First-principles data

According to HSE03, Zr2MnIr2RuAl2 [P-4m2] has a net spin moment of 0.6 μ_B/atom.

At the EV93 level, InAl4As4Sb [I-4m2] (at 8 GPa) shows a photon energy at which the absorption coefficient reaches 10 μm⁻¹ of 2.884 eV, a R(589 nm) of 30.38 %, a n(589 nm) of 3.456, an Im(ñ) at 589 nm of 0.045 and a n(193 nm) of 1.275.

According to PET-OMat-S (machine-learned potential), Pb3 S2 Sn3 Te4 [P4mm, No. 99] (remark: without LO-TO splitting) has an ω_max(Γ) of 196 cm^-1.

At the HSEsol level, Pd1 Se2 Sn6 [P-62m, No. 189] shows an average volume per atom of 24 Å^3/atom.